optB88-vdW//rev-vdW-DF2 gives the surface reaction CH3CCH* → CH3CC* + H* on the Ni-terminated δ-Ni2Si(100) surface (axes b < a < c) (remark: the same calculation in rev-vdW-DF2 missed its lab check) a forward activation barrier from the adsorbed reactant of 1.07 eV and an apparent activation barrier, referenced to the gas-phase reactant of -0.81 eV.
optB88-vdW//r2SCAN+rVV10 predicts that the reaction O-H* + MoCl5 → O-MoCl4* + HCl on methylated amorphous SiO2 (a model of SiOCH), with 2.8 Si-CH3 and 1.4 OH per nm² (1.45 nm² cell) (remark: r2SCAN+rVV10 missed its lab check on barriers; one patch of a glass that a learned potential made; the slab may have a lower form) has an activation barrier from the adsorbed state of 0.60 eV and a transition-state energy relative to the separated reactants of -0.25 eV.
a collision-limit estimate on CCSD(T)//PBE0-D3(BJ) predicts that the gas-phase reaction ReF4 → ReF3 + F (remark: not checked against measurements) has a log10 of an upper bound on the high-pressure rate constant in s⁻¹ at 200 °C of -32.4, a log10 of an upper bound on the high-pressure rate constant in s⁻¹ at 300 °C of -23.8 and a log10 of an upper bound on the high-pressure rate constant in s⁻¹ at 400 °C of -17.8.
r2SCAN+rVV10 gives the reaction SiH3(NiPr2) → SiH3* + NiPr2* (SiH3(NiPr2) = (diisopropylamino)silane) at a full inhibitor layer of butanethiol (bound by BuSH → C4H9S* + ½ H2; 5.9 per nm²), less one molecule per cell, on bare Mo(110) (1.54 nm² cell) (remark: not checked against measurements; from a constrained structure, not a true saddle; the inhibitors move aside, over an unknown barrier) a transition-state energy relative to the separated reactants of 2.26 eV, an activation barrier from the adsorbed state of 2.67 eV and a shift of the transition-state energy by the inhibitor, inhibited less uninhibited surface, each at its best site of 5.00 eV.
r2SCAN predicts that cubic BAs (space group F-43m, no. 216) (stretched along [100], otherwise unconstrained) has a length of the most stretched B–As bond at 27.5% tensile strain of 2.266 Å, a length of the most stretched B–As bond at 30% tensile strain of 2.286 Å, a length of the most stretched B–As bond at 32.5% tensile strain of 2.306 Å, a length of the most stretched B–As bond at 35% tensile strain of 2.327 Å and a length of the most stretched B–As bond at 37.5% tensile strain of 2.343 Å.
PBEsol on HSE06 geometries gives Mn on the Ga site in beta-Ga2O3 (space group C2/m, no. 12) (charge 0, spin 2, on the Ga site with 6 O at a mean 2.00 Å, about C1 symmetry, nucleus: O with 2 Ga at 1.81 to 1.90 Å and 1 Mn at 2.07 Å, 2.07 Å from the atom with the most spin) (remark: the sign means little, as η is near 1) a CQ(¹⁷O) of -4.25 MHz.
PBE0-D3(BJ)//ωB97X-D3(BJ) predicts that the gas-phase electron-impact reaction e + P(SiH3)2 → P(SiH3)⁺ + SiH3 + 2e with rearrangement of the cation (remark: not checked against measurements) has a thermodynamic energy threshold E_thr at 0 K of 10.93 eV.
r2SCAN+rVV10 gives the reaction Si-Si + HCl → Si-Cl + H-Si of one molecule with one Si-Si bond in amorphous SiC:H with a hydrogen content of 42 at.% (simulation cell Si40C44H60) (one representative reaction site, Si(a)–Si(b) = 2.39 Å, attacked Si(a) bonded to 1 H, 2 C, 1 Si, leaving Si(b) bonded to 2 C, 2 Si, ∠Si(a)–Si(b)–X = 95°, 115°, 130°) (remark: the glass is a bond-switching model; the highest of 2 saddles) a ΔZPE‡ relative to the separated gas molecule and glass host of -0.02 eV.
B2GP-PLYP-D3(BJ)//ωB97X-D3(BJ) gives the gas-phase ion-pair formation e⁻ + MnF2 → MnF⁺ + F⁻ + e⁻ (remark: not checked against measurements) a thermodynamic energy threshold E_thr at 0 K of 10.17 eV.
transition-state theory on optB88-vdW//r2SCAN+rVV10 gives aniline adsorbed on amorphous Si3N4 film surface with NH2 and NH site densities of 4.3 and 4.3 nm⁻², respectively (1.16 nm² supercell, gas pressure 10 Pa) (remark: not checked against measurements; one patch of a glass that a learned potential made; the reference surface relaxed to a lower form; the slab has a lower form) a log10 of the equilibrium fractional coverage of the molecular (non-dissociated) precursor state at 250 °C, ignoring its reactions of -4.4.
r2SCAN+rVV10 predicts that N,N'-diisopropylformamidine adsorbed on hydroxylated α-Al2O3(0001), with 15.3 bridging OH per nm² (molecular adsorption, coverage 0.73 nm⁻²) has an energy cost of deforming the surface to its adsorbed geometry of 0.15 eV, an adsorbate distortion energy of 0.21 eV, an adsorbate-surface interaction energy E_int at the adsorbed geometry of -1.40 eV and a dispersion component of the adsorption energy from the nonlocal correlation functional of -0.51 eV.
rev-vdW-DF2 with spin-orbit coupling gives an antiparallel bilayer of boron phosphide on MoS2 in AbA Ba stacking (site order bottom to top, uppercase = anion, coherently strained layers) (remark: not checked against measurements) a calculated VBM–CBM gap of 0.91 eV.
r2SCAN gives Cu on Zn's site at the I2 stacking fault on (0001) in ZnO (space group P63mc) (charge -1) (remark: the charge may not stay on the guest) a m_Cu at the fault-plane nearest site of 0.26 μ_B and a m_Cu away from the fault (bulk-like site) of 0.36 μ_B.
a collision-limit estimate on ωB97M-V//PBE0-D3(BJ) predicts that the gas-phase reaction SnMe3(CF3) → SnMe3 + CF3 (remark: not checked against measurements) has a log10 of an upper bound on the high-pressure rate constant in s⁻¹ at 200 °C of -14.2, a log10 of an upper bound on the high-pressure rate constant in s⁻¹ at 300 °C of -8.4 and a log10 of an upper bound on the high-pressure rate constant in s⁻¹ at 400 °C of -4.3.
HSE06 ΔSCF on r2SCAN+rVV10 geometries predicts that a C atom (in C8H25N4Sn; bonded to 3 H and N; one of 8 alike) of reacted Sn(NMe2)4 (turned into C8H25N4Sn (with H from the slab, on Ga and O)) on amorphous InGaZnO4 with 6.9 OH per nm² (coverage 0.86 per nm²) (remark: not checked against measurements; one small patch, and a learned potential made the glass; the surface is metastable, as it has a lower form; other products may be lower) has a C 1s XPS peak shift in binding energy, referenced to the C site bonded to 3 H and N in the gas-phase TDMASn precursor of -0.14 eV.
ωB97M-V/SMD//B3LYP-D4 predicts that the third transition state in the aqueous cleavage of the In-P bond of In(OH)2(H2O)-PH2 (a cluster model of InP) by HF (no further explicit waters, etchant at 1 mol/L, a path on which the metal first binds the new group; at this point: In-P breaks) has an In(central)–P(leaving) Wiberg index of 0.11, an IAO net charge q(In) of the central atom of 1.66 e and an IAO partial charge of the leaving phosphorus atom of 0.07 e.
PBEsol gives Pca2₁ HfO2 with 6.25% Ca on cation sites, compensated by vacancies on 3.12% of O sites (film orientation (111), +2% biaxial strain, Hf30Ca2O62 simulation cell, one quasi-random structure) (remark: not checked against measurements) an average clamped static dielectric constant of 25.3, a static dielectric constant normal to the film at fixed strain of 24.9, a mean high-frequency relative permittivity of 4.99, an εa at fixed strain (static, long axis) of 21.9, a constant-strain static dielectric constant, b-axis component of 26.4 and a static k value along the polar c axis at fixed strain of 27.6.
r2SCAN gives an In atom (bonded to 5 O at 1.99 to 2.46 Å) in amorphous 5:1:3 indium-gallium-zinc oxide (defect-free quenched configuration #4) (remark: such values missed their lab check, which had only other elements; a learned potential made the glass) a ¹¹⁵In NMR quadrupolar coupling parameter C_Q of -398 MHz and an EFG tensor asymmetry of 0.50.
ωB97M-V//ωB97X-D3(BJ) predicts that vapor-phase SiCl2 insertion into a bond of SiH2I2 producing SiH2ISiCl2I has an Eckart transmission coefficient for the highest-energy transition state at 100 °C of 1, an Eckart transmission coefficient for the highest-energy transition state at 200 °C of 1, an Eckart transmission coefficient for the highest-energy transition state at 300 °C of 1 and an Eckart transmission coefficient for the highest-energy transition state at 400 °C of 1.
r2SCAN+rVV10//rev-vdW-DF2 gives cyclo[CH2CH2CH2CH2CHCH]* ⟶ cyclo[CH2CH2CH2CHCHCH]* + H* on Al3Ti(110) with Al termination (remark: the same calculation in rev-vdW-DF2 missed its lab check) a forward activation barrier from the adsorbed reactant of 1.15 eV and an apparent activation barrier, referenced to the gas-phase reactant of 0.56 eV.
r2SCAN gives an In atom (neighbours O at 2.14, 2.14, 2.15, 2.16 and 2.18 Å; nearest metal Zn at 2.93 Å; 4.56 Å from the defect) at an O vacancy (charge +1; the missing O was bonded to 2 In and 1 Zn; nearest metals In at 2.0 Å, In at 2.1 Å, Zn at 2.3 Å, Zn at 2.9 Å and Ga at 3.6 Å) in amorphous 2:1:2 indium-gallium-zinc oxide (remark: a learned potential made the glass; it may ionize in a larger cell; this form is never the stable one in HSE06) a spin-up minus spin-down s-electron count in the atomic PAW sphere of 0.004 electrons, a l = 1 projected spin population in the atom's PAW augmentation sphere of 0.000 electrons and an atomic d spin population ρd within the PAW radius of 0.000 electrons.
scalar-relativistic MP2 predicts that the Se + Br system (two neutral atoms in free space) (lowest electronic state found, classical scattering, repulsive part of the potential, vs. center-of-mass energy) (remark: not checked against measurements) has a momentum transfer cross-section σmt at a collision energy of 100 eV of 4.34 Å², a momentum transfer cross-section σmt at a collision energy of 300 eV of 2.64 Å² and a momentum transfer cross-section σmt at a collision energy of 1000 eV of 1.43 Å².
RPBE//r2SCAN+rVV10 gives the reaction SiHCl3(g) → SiHCl2* + Cl* (dissociative adsorption; the two halves go to the two atoms of one dimer) at whichever two nearby dimer atoms give the lowest path (bare Ge and bare Ge) on clean Ge(001)-2×1 (2.56 nm² cell) (remark: not checked against measurements) a ΔE_ads before reaction (negative if bound) of 0.25 eV and an energy of the product relative to the separated reactants of -0.65 eV.
r2SCAN gives a C–C defect pair (C_Si–C_i) in 4H-SiC (4H polytype, charge +2, Cs symmetry, local vibrational mode: the 3rd highest of 5) a harmonic vibrational frequency of 1138 1/cm and a harmonic wavenumber for ¹²C → ¹³C isotopic substitution at both C sites of the defect of 1114 1/cm.